RPBE//rev-vdW-DF2 run on the reaction Nb(CH3)Cl* → Nb(CH3)* + Cl* on Si-terminated NbSi2(10-12) finished: transition-state energy relative to the adsorbed reactant = 0.69 eV
r2SCAN+rVV10 run on wurtzite Zn0.67Mg0.33O with Zr on 4.17% of the cation sites and compensating vacancies on 4.17% of the cation sites, stress-free, one quasi-random Zn28Mg16Zr2O48 cell, single domain (remark: not checked against measurements) finished: elastic stiffness C11 = 185 GPa, elastic stiffness C12 = 115 GPa, elastic stiffness C13 = 99 GPa, elastic stiffness C33 = 117 GPa, elastic stiffness C44 = 45 GPa
scalar-relativistic r2SCAN run on Mn–Mo pair (neutral atoms, isolated), lowest state identified, spin-unrestricted SCF finished: 2M_S at R = 0.25 Å = 1, 2M_S at R = 0.3 Å = 1, 2M_S at R = 0.35 Å = 1, 2M_S at R = 0.4 Å = 1, 2M_S at R = 0.45 Å = 1, 2M_S at R = 0.5 Å = 1
LAK with a full core hole on r2SCAN geometries run on amorphous 5:1:3 indium-gallium-zinc oxide, O atom (neighbours In at 1.99 Å (which has 5 O), In at 2.04 Å (6 O), In at 2.11 Å (6 O)), non-defective cell, melt-quench realization 4, spectrum broadened by 1 eV, photon energies calibrated using the experimental ZnO peak (remark: such values missed their lab check; a learned potential made the glass) finished: O K-edge onset energy (σ = 0.25 Mb) = 531.24 eV, spectral centroid Ec of the oxygen K-edge absorption in the range 528 to 548 eV = 538.61 eV, 1st peak energy in O K-XANES (of 4 peaks) = 533.1 eV, position of the 2nd of 4 oxygen K-edge absorption peaks = 538.0 eV, O K-edge absorption peak energy (3rd of 4 peaks) = 544.1 eV, 4th peak energy in O K-XANES (of 4 peaks) = 546.6 eV
r2SCAN on r2SCAN+rVV10 geometries run on p(2×2) asymmetric-dimer reconstruction of clean Si(100), reacted HCOOH (split into CHO2 (on Si) and H (on Si)), adsorbed at an areal density of 0.85/nm² (remark: other products may be lower) finished: change in the vacuum energy level from the adsorbate-free to the adsorbate-covered surface = -0.20 eV
CCSD(T)//ωB97X-D3(BJ) run on Cl⁺ fragment ion production via e⁻ + AlCl2Br → AlClBr + Cl⁺ + 2e⁻ in the gas phase (remark: not checked against measurements) finished: thermochemical reaction threshold ΔE(0 K) = 17.83 eV
LAK on r2SCAN geometries run on a-InZnO (In:Zn = 5:1), In atom (bonded to 5 O at 2.07 to 2.23 Å), defect-free, melt-quenched sample 2 (remark: such values missed their lab check, which had only other elements; a learned potential made the glass) finished: ¹¹⁵In C_Q = 142 MHz
RPBE run on HBr adsorbed on bare Rh(111), coverage 1.01 per nm², intact (remark: the same calculation in r2SCAN+rVV10 missed its lab check; at best metastable, as a reacted form is lower in r2SCAN+rVV10) finished: adsorption energy E_ads (negative = exothermic) = 0.02 eV
r2SCAN-D4//PBE0-D3(BJ) run on gas-phase reaction CH3NHCH2CH2N(CH3)CH3 → CH3NHCHCH2 + HN(CH3)2 (remark: the same calculation in ωB97M-V missed its lab check on main-group barriers) finished: single-step activation enthalpy at 298 K = 249.9 kJ mol⁻¹
scalar-relativistic CCSD(T) run on Ga–Au pair (neutral atoms, isolated), lowest state identified, spin-unrestricted SCF (remark: unlike r2SCAN's) finished: 2M_S at R = 1.2 Å = 0.00
ωB97M-V//ωB97X-D3(BJ) run on gaseous SnMe2(SMe), name: (methanethiolato)dimethyltin (remark: not checked against measurements) finished: EA_ad = 2.04 eV
B2GP-PLYP-D3(BJ)//ωB97X-D3(BJ) run on the gas-phase dissociative electron attachment e⁻ + SnHBr3 → SnHBr2⁻ + Br (remark: not checked against measurements) finished: thermochemical reaction threshold ΔE(0 K) = -0.16 eV
RPBE run on Zn migration along the Σ9 (221)[1-10] symmetrical tilt grain boundary in fcc Cu (remark: the same calculation in r2SCAN missed its lab check) finished: ΔE_seg (reference: most stable solute site in bulk Cu, negative = segregation favored) = -0.05 eV
RPBE//r2SCAN+rVV10 run on 4H-SiC(0001) with bilayer-height steps and H termination away from the reaction site, reaction N2(g) → N2* (addition to dangling bonds; one N atom bonds to each site) at an atom of a step's edge and a top atom bonded to it (bare C and bare Si), periodic surface cell, 2.62 nm² (remark: not checked against measurements) finished: adsorption energy before reaction (negative if bound) = 0.12 eV, reaction energy with the separated reactants as the zero of energy, to the product = 1.31 eV
transition-state theory on HSE06-D3(BJ)//r2SCAN+rVV10 run on amorphous Si3N4 with 4.3 NH2 and 4.3 NH per nm², reaction N-H* + HfCp(NMe2)3 → N-Hf(C5H5)(NMe2)2* + HNMe2 (HfCp(NMe2)3 = (cyclopentadienyl)tris(dimethylamido)hafnium) at a full inhibitor layer of acetic acid (bound by AcOH + NH2* → C2H3O2* + NH3; 4.3 per nm²), less one molecule per cell,, 1.16 nm² cell, gas at 10 Pa (remark: not checked against measurements; its edge-sharing tetrahedra may be unusually reactive; one patch of a glass that a learned potential made; the slab has a lower form; with estimated vibrations) finished: Arrhenius activation energy Ea with the adsorbed state as initial state, T = 250 °C = 1.48 eV, log k (base 10, k in s⁻¹) for the surface reaction from the adsorbed state at 250 °C = -3.9, log10(k_rev/s⁻¹) at 250 °C = 7.4, lg of the reactive collision probability at the surface at 250 °C = -15.2
a collision-limit estimate on r2SCAN-D4//PBE0-D3(BJ) with Lindemann falloff run on gas-phase reaction CH3NCO → CH3 + NCO (remark: not checked against measurements) finished: log10(k_max / s⁻¹) at 300 °C in 100 Pa N2, with k_max an upper bound on the rate constant = -15.8
HSE06 on r2SCAN+rVV10 geometries run on freestanding (100)-oriented monoclinic HfO2 (P21/c) thin film with a thickness of 6 cation layers, 1×2 lateral cell, bare surfaces (remark: this method missed its lab check; the k-mesh can miss a band edge) finished: IP (bulk VBM, average of both sides) = 8.67 eV
r2SCAN-D4//PBE0-D3(BJ) run on the gas-phase reaction La(OEt)3 + H2O → La(OH)(OEt)2 + EtOH (remark: not checked against measurements) finished: 298 K reaction enthalpy = 7.9 kJ mol⁻¹
r2SCAN-D4//ωB97X-D3(BJ) run on H⁺ fragment ion production via e⁻ + InH2Br → InHBr + H⁺ + 2e⁻ in the gas phase (remark: not checked against measurements) finished: thermochemical reaction threshold ΔE(0 K) = 16.38 eV
r2SCAN meta-GGA run on amorphous InGaZnO4 (a-InGaZnO4), Zn atom (bonded to 4 O at 1.93 to 2.01 Å), defect-free, melt-quenched sample 2 (remark: such values missed their lab check; a learned potential made the glass) finished: C_Q (e²qQ/h) of ⁶⁷Zn = 22.0 MHz, EFG asymmetry parameter η = 0.23
rev-vdW-DF2 run on substitutional B at the Ru site 2.1 Å below the Al/Ru-terminated RuAl(110) surface, relaxed B position: off-site finished: vertical offset of B above the highest atoms of the clean substrate = -1.25 Å, shift of B from its lattice site = 1.22 Å, shortest d(B–Ru) = 2.08 Å, shortest d(B–Al) = 2.24 Å, q_Bader(B) = -0.30 e, largest host-lattice atomic displacement u_max = 0.84 Å
PBE0-D3(BJ) run on gaseous Fe(dmamp)2, dmamp: 1-dimethylamino-2-methyl-2-propoxo (remark: a ground state's spin is unsure) finished: relative energy of the triplet spin state with respect to the quintet = 31.9 kJ mol⁻¹, energy of the broken-symmetry singlet relative to the quintet = 80.1 kJ/mol
HSE06 on r2SCAN+rVV10 geometries run on tetragonal (P42/nmc) ZrO2 co-doped with Gd on 12.5% and Si on 6.25% of the cation sites, with compensating vacancies on 3.12% of the O sites, stress-free, Zr26Gd4Si2O62 SQS supercell, one configuration (remark: not checked against measurements; the polar phase is strongly distorted; the tetragonal cell is distorted, and is tetragonal only on average; 4f levels left out) finished: shift of the highest occupied level from its position in the polar Pca2_1 phase, using anion alignment = 0.03 eV, conduction band minimum relative to that of the polar Pca21 phase (aligned at the anions) = -0.01 eV
HSE06 + Boltzmann transport with a constant mean free path run on CaPdAl [Pbcm], r2SCAN structure, axes c < a < b (remark: not checked against measurements) finished: orbital MR (B ⊥ I, Bλ = 100 T nm, three-axis average) = 1.8 %, orbital MR (B ⊥ I, Bλ = 1000 T nm, three-axis average) = 51 %, longitudinal Lorentz-force magnetoresistance Δρ/ρ0 (three-axis mean, B × mean free path = 100 T nm) = 0.55 %, longitudinal Lorentz-force magnetoresistance Δρ/ρ0 (three-axis mean, B × mean free path = 1000 T nm) = 11 %